Calculated properties

We ran HSE06@PBE on potassium magnesium hydride (space group Pm-3m) and found that its computed lowest direct bandgap is 5.942 eV.